| Crystal | Symmetry | Case | Functional | Electron affinity [eV] |
|---|---|---|---|---|
| CuCsS | Cmcm | (100) face, 7.9 Å slab | r2SCAN meta-GGA | 2.04 |
| TiSiC2 | P-4m2 | (100) face, 14.3 Å slab | MS-PBEl | 3.54 |